Calculations on the gallium-boron pair (Ga$_\text{Al}$–B$_\text{Al}$) in wurtzite AlN (space group P6$_{3}$mc, No. 186) (charge +1, spin 1/2, about C1 symmetry, nucleus: N with 4 Al at 1.87 to 1.90 Å, 2.9 Å from the atom with the most spin, the lower in isotropic coupling's size of 2 such) with HSE06 hybrid DFT yield a smallest-magnitude principal value of the ¹⁴N hyperfine tensor of 1.40 MHz, a nitrogen-14 hyperfine interaction tensor eigenvalue with the middle absolute value of 1.41 MHz, a ¹⁴N HFC tensor principal value of greatest magnitude of 8.09 MHz and a core-polarization correction to the ¹⁴N Fermi-contact hyperfine coupling of -2.05 MHz.
Calculations on an N dangling bond (backed by three Ga) with added F near the interface of Al2O3 on GaN(0001) (1.3 Å into the GaN from interface 2, the N face, (000-1), of GaN against Al2O3) with HSE06 hybrid DFT (remark: one site in one model; the site was built around H, so may be tight; a lower structure may be missing; the passivant doesn't stay bonded at the defect; the defect moves or rebonds away from this site; its depth differs with its charge; not checked against measurements) yield an energy released on binding a free F atom with the Fermi level at the bottom of the GaN conduction band of 3.72 eV.
With HSE06 ΔSCF on r2SCAN+rVV10 geometries, we obtain for an O atom (in C7H17HfN2O2; bonded to C and Hf; one of 2 alike) of the adsorbed product of the step O-Hf(NEtMe)3* + HCOOH → O-Hf(NEtMe)2(O2CH)* + HNEtMe (earlier: Hf(NEtMe)4 binds at O-H and loses NEtMe as HNEtMe) on (101) surface of α-cristobalite SiO$_{2}$ with a single-silanol density of 4.9 nm⁻² (0.61 nm⁻² coverage) (remark: not checked against measurements; the product may have lower forms; less sure, as electrons probably drifted into a level that the hole pulls down) an O 1s binding energy shift relative to O bonded to C in gas-phase HCOOH of -0.35 eV.
Calculations on gaseous Hf(CF3)Cl3 (name: trichloro(trifluoromethyl)hafnium) with ωB97M-V//ωB97X-D3(BJ) (remark: not checked against measurements; probably too low, as the hole spreads too widely) yield an ionisation energy (vertical) of 11.37 eV.
Calculations on the reaction N-H* + AlCl3 → N-AlCl2* + HCl (first ligand exchange) on β-Si$_{3}$N$_{4}$(0001), surface coverage 6.0 NH$_{2}$ nm⁻² and 6.0 NH nm⁻² (1.50 nm² supercell) with RPBE//r2SCAN+rVV10 (remark: r2SCAN+rVV10 missed its lab check on barriers; the saddle may be that of another motion) yield an E$_{a}$, largest rise from a local minimum to a saddle point of 1.52 eV and an E$_{TS}$ relative to separated reactants of 0.17 eV.
With HSE06 hybrid DFT, we obtain for a substitutional platinum impurity at the aluminum site (Pt$_\text{Al}$) in Ga$_{7}$AlAs$_{8}$ (space group F-43m, No. 216) (atomically ordered alloy) a ZPL energy for hole capture by the -1 charge state of 0.74 eV, a relaxation energy for hole capture in charge state -1 of 0.11 eV, a ⟨ħω⟩ (h⁺ capture, initial q = -1) of 23 meV, a lower bound on the Huang–Rhys factor S for hole capture in charge state -1 of 4.8, a classical barrier for nonradiative hole capture in charge state -1 of 0.89 eV and an emission peak energy for radiative hole capture in charge state -1 of 0.63 eV.
Calculations on the yttrium-carbon pair (Y$_\text{Hf}$–C$_\text{O}$) in HfZrO$_{4}$ (space group Pc, No. 7) (polar orthorhombic phase, Hf and Zr in alternate (001) planes, charge +1, at a 3-fold site of O, C1 symmetry, local vibrational mode: the only one) with RPBE at r2SCAN's lattice (remark: its lab check passed, but had no case like this) yield a ν$_{harm}$ of 929 1/cm.
Calculations on H_i defect in amorphous In-Ga-Zn oxide, cation ratio In:Ga:Zn = 5:1:6 (162-atom model no. 2, E$_{F}$ = E$_{CBM}$, chemical potential from ½H$_{2}$) with HSE06 (relaxed in HSE06) (remark: a learned potential made the glass; the activation energy is too high, to judge by measurements) yield a formation plus migration energy for long-range diffusion, from the lowest-energy site, charge state +1 of -0.13 eV.
With r2SCAN+rVV10, we obtain for SrO-terminated tetragonal SrTiO$_{3}$(001), initially clean, with 0.8 HCl nm⁻² adsorbed (1.21 nm² supercell) a valence-band maximum (VBM) of the upper half-slab on the absolute vacuum scale of -5.21 eV and a LUMO energy of the top half of the slab with respect to the vacuum level of -2.71 eV.
Calculations on octafluorocyclobutane adsorbed on amorphous Al2O3 with 7.2 F per nm² (coverage 0.90 per nm², intact) with rev-vdW-DF2//r2SCAN+rVV10 (remark: not checked against measurements; one small patch, and a learned potential made the glass; the surface is metastable, as it has a lower form) yield an electronic adsorption energy ΔE$_{ads}$, exothermic negative of -0.40 eV.
Calculations on one triplet O2 molecule in non-crystalline GeS$_{2}$ (at the migration bottleneck of one glass model, centred 2.42 Å from the nearest atom before gas insertion, tightest contact 2.94 Å from guest O to host S) with r2SCAN+rVV10 (remark: a learned potential made the glass; the search can miss sites where the gas takes an electron or reacts; the top is approximate, as no saddle converged) yield a length of the diffusive jump over the energy barrier of 4.4 Å, a largest shift in position of a glass atom from before to after the hop of 0.4 Å, a migration energy E$_{m}$ for that individual jump from its shallower side, computed with coarser settings of 0.08 eV and an E$_{TS}$ − E(deeper site) for that single hop at coarser settings of 0.50 eV.
Calculations on the silicon-aluminum pair (Si$_\text{La}$–Al$_\text{La}$) in hexagonal La$_{2}$O$_{3}$ (charge -1, atom: O with 1 Si at 1.72 Å and 3 La at 2.54 to 2.80 Å, 1.7 Å from the defect) with PBEsol ΔSCF on r2SCAN geometries (remark: such values missed their lab check) yield an O 1s core-level shift relative to the same site in the perfect crystal of 0.53 eV and an O 1s core-level binding energy shift relative to the average over O sites in the perfect crystal of 0.66 eV.
Calculations on the titanium-sodium pair (Ti$_\text{Mg}$–Na$_\text{Mg}$) in MgO (space group Fm-3m, No. 225) (charge 0, spin 1/2, about Cs symmetry, nucleus: Na with 6 O at 2.19 to 2.24 Å, part of the defect, 2.97 Å from the atom with the most spin) with r2SCAN on HSE06 geometries yield a ²³Na nuclear quadrupole coupling constant of -0.49 MHz and a Voronoi spin population of the atom of 0.001 electrons.
With LC-ωPBE-D3(BJ)/SMD//B3LYP-D4 with no outer waters, we obtain for the solution-phase equilibrium C$_{3}$H$_{6}$O$_{3}$ + [Zr(OH)$_{2}$(H$_{2}$O)$_{6}$]²⁺ ⇌ [Zr(C$_{3}$H$_{4}$O$_{3}$)(H$_{2}$O)$_{6}$]²⁺ + 2 H$_{2}$O (solvent: water) (ligand, in any protonation state: L-lactate) (remark: not checked against measurements, and ωB97M-V/SMD's mean absolute error on binding constants is 9.3 log units) a log K at 25 °C of 7.0.
Calculations on gaseous AlH2(SH) (name: dihydrido(sulfanyl)aluminium) with G0W0@ωB97X-D3(BJ)//ωB97X-D3(BJ) yield an ionisation energy of occupied level 1, counted from the highest, degenerate levels grouped of 10.3 eV.
With TASK, we obtain for a W vacancy near the interface of amorphous HfO2 on monolayer WSe2 (3.2 Å into the monolayer WSe2 from interface 1, at a site bonded to 6 Se) (remark: one site in one model; the carrier is trapped on other atoms nearby; the defect moves or rebonds away from this site; the same calculation in HSE06 missed its lab check) a trap level E$_{t}$(+2/+1) measured from E$_{V}$ of the WSe$_{2}$ monolayer of 0.31 eV and a trap level E$_{t}$(+1/-1) measured from E$_{V}$ of the WSe$_{2}$ monolayer of 0.31 eV.
Calculations on an N atom (bonded to 2 H and C) of intact adsorbed aniline on bare 2×2 adatom–rest-atom reconstructed (111) face of Si (0.65 nm⁻² coverage) with PBEsol ΔSCF on r2SCAN+rVV10 geometries (remark: the real surface's full reconstruction is left out) yield a BE(N 1s) relative to E$_{vac}$ of the surface prior to adsorption (single-line experimental calibration) of 404.20 eV.
With PBEsol on r2SCAN geometries, we obtain for normal-density amorphous SiO$_{2}$ prepared by bond switching with a single Rh interstitial (most stable site in each amorphous cell, cell-averaged) (remark: not checked against measurements; the glass is a bond-switching model; inside a band) a (3+/2+) charge transition level above the VBM of -1.41 eV.
Calculations on an orthorhombic (Pca2_1) ZrO$_{2}$(001) ferroelectric capacitor with W(110) electrodes at zero bias (8 cation planes thick, bcc W strained to fit the film, abrupt single-domain model, polarization counted from cubic fluorite, with 1 O added for each outermost cation at its top interface, polarized away from the top interface, at the interface that the polarization points toward) with r2SCAN+rVV10 (remark: not checked against measurements) yield a number of contacts from film O to electrode W, normalized by interface area of 8.8 per nm², a minimum distance between O in the film and W in the electrode of 1.99 Å, an average O(film)–W(electrode) contact distance of 2.07 Å, a number of contacts from film Zr to electrode W, normalized by interface area of 28.8 per nm², a minimum distance between Zr in the film and W in the electrode of 2.84 Å and an average Zr(film)–W(electrode) contact distance of 3.26 Å.
Calculations on the band of the symmetric Ir-N stretch of N bonded to two C and two Ir (mixed with the torsion of CH3 bonded to N; motion of the slab's own bonds; one mode per cell) at the reacting site after the step SiMe3* → SiMe2* + Me* (earlier: SiMe3(NMe2) dissociates at its bond to NMe2) on bare Ir(111) surface (1.0 nm² surface cell) with rev-vdW-DF2 (remark: such values missed their lab check in r2SCAN+rVV10; the product may have lower forms) yield a ν̃_harm of 306 1/cm.
Calculations on the reaction Si2H6* → 2 SiH3* on Si-terminated MnP-type RhSi(011) (axes b < a < c) precovered with 4.4 CH2CHCH2 per nm² (supercell area of 1.58 nm²) with RPBE//rev-vdW-DF2 (remark: not checked against measurements; an adsorbed state may be short-lived) yield a reaction energy E$_{rxn}$, non-interacting separate adsorbates of 0.25 eV.
Calculations on the hydrogen-vacancy pair (H$_\text{i}$–V$_\text{Si}$) in 4H-SiC (Si_h site, net magnetic moment 2 μB at q = -1 and 1 μB at q = -2, not the lowest-energy form but a metastable one at q = -2) with HSE06 hybrid DFT (remark: the spin is unsure) yield a ΔQ in the one-dimensional configuration coordinate diagram (-1/-2) of 0.84 amu^½ Å and a maximum atomic displacement between charge states -1 and -2 of 0.06 Å.
Calculations on the reaction chd* → cyclo[CH2CHCHCHCHCH]* + H* on Mo(110) precovered with 1.7 C6H6 per nm² (1.75 nm² cell, chd: 1,3-cyclohexadiene) with rev-vdW-DF2 (remark: this method missed its lab check on clean surfaces' barriers; any barrier to entering the layer is left out) yield an E$_{TS}$ − E(gas-phase reactant) of -2.26 eV.
Calculations on a Hf atom (bonded to 5 O at 1.99 to 2.18 Å and 1 Hf at 3.56 Å; 2.0 Å from the defect's centre; 5.1 Å into the amorphous HfO2 from the interface) at an O vacancy (charge +1; spin moment 1 μB; 3.2 Å into the amorphous HfO2 from the interface) in a stack of amorphous HfO$_{2}$ on single-layer WS$_{2}$ with PBEsol ΔSCF on HSE06+D3(BJ) geometries (remark: atoms' shifts narrowly missed their lab check; one small model of the interface; the frozen core made Hf's shifts 21% too large in test molecules) yield a ΔE$_{init}$(Hf 4f) relative to the mean binding energy inside defect-free a-HfO$_{2}$ of 0.35 eV and a core-hole relaxation contribution to the Hf 4f chemical shift vs. the defect-free a-HfO$_{2}$ interior average of -0.23 eV.